First-principles data

| crystal | symmetry | case | theory | result |
|---|---|---|---|---|
| GeSi5C2 | Pmm2 | +3.6% uniaxial strain along [100], other dimensions held | DFT-r2SCAN | density of electronic states g(E) within roughly 0.2 eV on either side of the Fermi level 0.041 states/eV per atom; ΔE vs. the undeformed cell 15.14 meV/atom; tension-positive uniaxial stress 8.702 GPa |
| tetragonal Zr2AuCd | P4mm, tetragonal | - | DFT-HSE06 | calculated band gap E_g 0.00 eV |
| Sc3HfTa2P6 | C2/m | - | AM05 | density of electronic states g(E) within roughly 0.4 eV on either side of the Fermi level 0.384 states/eV per atom |
| tetragonal AgZn2InSe4 | I-42m, tetragonal | - | DFT-HSE06 | atomic volume 25.6 Å^3/atom |
| Sr2SnGe2 | P2/m | - | DFT-PBEsol | atomic volume 27.3 Å^3/atom |
| tetragonal CsMg2Cd2Bi3 | P4mm, tetragonal | - | DFT-r2SCAN | atomic volume 34.0 Å^3/atom |
| InGaS2 | Pmn21 | - | DFT-PBEsol | bulk modulus 35 GPa |
| La2YFe3Si6 | C2/m | +3.38% shear strain between [100] and [010] | vdW-DF3-opt1 | calculated band gap E_g 0.00 eV |
| rhombohedral ZnSe2C2O6F6 | R-3, rhombohedral | - | rVV10 | bulk modulus 17 GPa |
| cubic Cs2OsZnC6N6 | Fm-3m, cubic | - | DFT (LDA) | electron effective mass m* 0.53 m₀ |
| Sc3Sb2Se | P-3m1 | - | DFT-PBEsol | calculated band gap E_g 0.00 eV |
| trigonal SrBiAsO6 | P312, trigonal | -2.4% biaxial strain in the (0001) plane | r2SCAN+D3(BJ) | ΔE vs. the undeformed cell 15.21 meV/atom; mean in-plane stress (negative in compression) -7.345 GPa |